DFT results

a free-standing (011) film of 4 cation layers cut from polar orthorhombic (Pca21) HfO2, polar axis c, with 3 H2O taken up on each face and 1 × (H⁺ taken off on the positive face and H⁺ added on the negative face) per 37 Å² cell; r2SCAN+rVV10 (remark: not checked against measurements); cation interlayer distance d_1,2, counted from the positive polar face 1.663 angstrom; cation interlayer distance d_2,3, counted from the positive polar face 1.846 angstrom; cation interlayer distance d_3,4, counted from the positive polar face 1.682 angstrom
freestanding Hf$_{0.5}$Zr$_{0.5}$O$_2$ membrane with ($\bar{1}$11) faces and 5 cation layers, derived from the monoclinic P21/c polymorph, Hf and Zr in alternate planes, with 2 H2O taken up on each face per 44 Å² cell; r2SCAN+rVV10 (remark: not checked against measurements; sensitive to the arrangement of H); d_1,2 (cation layers numbered from the higher-E$_{vac}$ surface) 3.153 angstrom; d_2,3 (cation layers numbered from the higher-E$_{vac}$ surface) 3.159 angstrom; d_3,4 (cation layers numbered from the higher-E$_{vac}$ surface) 3.158 angstrom; d_4,5 (cation layers numbered from the higher-E$_{vac}$ surface) 3.152 angstrom
freestanding ZrO$_2$ membrane with (110) faces and 10 cation layers, derived from the monoclinic P21/c polymorph, bare; r2SCAN+rVV10 (remark: not checked against measurements); out-of-plane distance between metal-ion layers 1 and 2, numbered from each free surface and averaged over the two 1.272 angstrom; out-of-plane distance between metal-ion layers 2 and 3, numbered from each free surface and averaged over the two 2.273 angstrom; out-of-plane distance between metal-ion layers 3 and 4, numbered from each free surface and averaged over the two 1.449 angstrom; out-of-plane distance between metal-ion layers 4 and 5, numbered from each free surface and averaged over the two 2.162 angstrom; out-of-plane distance between metal-ion layers 5 and 6, numbered from each free surface and averaged over the two 1.489 angstrom
free-standing (10-10) film of 2 cation layers cut from hexagonal (P-3m1) La2O3, indexed on a 3.9 × 3.9 × 6.1 Å cell, bare; r2SCAN+rVV10 (remark: not checked against measurements; it may have no barrier to the lower form; only metastable); out-of-plane distance between metal-ion layers 1 and 2, numbered from each free surface and averaged over the two 3.352 angstrom
theta-Al$_2$O$_3$ (001) slab model (space group C2/m, 6 cation layers, no substrate), indexed on a 11.8 × 2.9 × 5.6 Å cell, 2×1 cell, with 1 NH3 taken up on each face per 34 Å² cell; r2SCAN+rVV10 (remark: not checked against measurements); out-of-plane distance between metal-ion layers 1 and 2, numbered from each free surface and averaged over the two 2.618 angstrom; out-of-plane distance between metal-ion layers 2 and 3, numbered from each free surface and averaged over the two 2.839 angstrom; out-of-plane distance between metal-ion layers 3 and 4, numbered from each free surface and averaged over the two 2.605 angstrom
isolated slab of 10 cation layers cleaved from bulk rutile SnO$_2$ (P42/mnm) along the (100) plane, bare; r2SCAN+rVV10 (remark: not checked against measurements); out-of-plane distance between metal-ion layers 1 and 2, numbered from each free surface and averaged over the two 2.404 angstrom; out-of-plane distance between metal-ion layers 2 and 3, numbered from each free surface and averaged over the two 2.378 angstrom; out-of-plane distance between metal-ion layers 3 and 4, numbered from each free surface and averaged over the two 2.378 angstrom; out-of-plane distance between metal-ion layers 4 and 5, numbered from each free surface and averaged over the two 2.378 angstrom; out-of-plane distance between metal-ion layers 5 and 6, numbered from each free surface and averaged over the two 2.378 angstrom
free-standing α-PbO$_2$-type (Pbcn) TiO$_2$(001) slab with 5 cation layers, indexed on a 4.5 × 5.5 × 4.9 Å cell, bare; r2SCAN+rVV10 (remark: not checked against measurements); out-of-plane distance between metal-ion layers 1 and 2, numbered from each free surface and averaged over the two 2.374 angstrom; out-of-plane distance between metal-ion layers 2 and 3, numbered from each free surface and averaged over the two 2.470 angstrom
freestanding 6-cation-layer (001) slab cleaved from bulk C2/m β-Ga$_2$O$_3$, indexed on a 12.2 × 3.0 × 5.8 Å cell, at -2% biaxial strain, bare; r2SCAN+rVV10 (remark: not checked against measurements); out-of-plane distance between metal-ion layers 1 and 2, numbered from each free surface and averaged over the two 2.915 angstrom; out-of-plane distance between metal-ion layers 2 and 3, numbered from each free surface and averaged over the two 2.930 angstrom; out-of-plane distance between metal-ion layers 3 and 4, numbered from each free surface and averaged over the two 2.796 angstrom
wurtzite GaN (0001) slab model (space group P63mc, 2 cation layers, no substrate), 2×2 cell, with 1 × (N³⁻ added on the positive face and N³⁻ taken off on the negative face) per 35 Å² cell, faces named by its polarization as cut; r2SCAN+rVV10 (remark: not checked against measurements; the film left that phase as it relaxed, and what it became depends on the search; the phase may yet survive in DFT); cation interlayer distance d_1,2, counted from the positive polar face 2.656 angstrom
free-standing (110) film of 10 cation layers cut from zinc blende (F-43m) AlN, indexed on a 4.4 × 4.4 × 4.4 Å cell, bare; r2SCAN+rVV10 (remark: not checked against measurements); out-of-plane distance between metal-ion layers 1 and 2, numbered from each free surface and averaged over the two 1.303 angstrom; out-of-plane distance between metal-ion layers 2 and 3, numbered from each free surface and averaged over the two 1.603 angstrom; out-of-plane distance between metal-ion layers 3 and 4, numbered from each free surface and averaged over the two 1.526 angstrom; out-of-plane distance between metal-ion layers 4 and 5, numbered from each free surface and averaged over the two 1.548 angstrom; out-of-plane distance between metal-ion layers 5 and 6, numbered from each free surface and averaged over the two 1.539 angstrom
a free-standing (10-10) film of 6 cation layers cut from wurtzite (P63mc) ZnO, 2×1 cell, with 3 HF taken up on each face per 34 Å² cell; r2SCAN+rVV10 (remark: not checked against measurements); out-of-plane distance between metal-ion layers 1 and 2, numbered from each free surface and averaged over the two 2.857 angstrom; out-of-plane distance between metal-ion layers 2 and 3, numbered from each free surface and averaged over the two 2.804 angstrom; out-of-plane distance between metal-ion layers 3 and 4, numbered from each free surface and averaged over the two 2.800 angstrom
isolated slab of 5 cation layers cleaved from bulk rutile GeO$_2$ (P42/mnm) along the (100) plane, bare; r2SCAN+rVV10 (remark: not checked against measurements); out-of-plane distance between metal-ion layers 1 and 2, numbered from each free surface and averaged over the two 2.201 angstrom; out-of-plane distance between metal-ion layers 2 and 3, numbered from each free surface and averaged over the two 2.208 angstrom